Calculations on monoclinic As4GeHfSn2 (#8) with GGA-PBEsol yield a calculated lowest direct band-gap energy E_dir of 0.618 eV.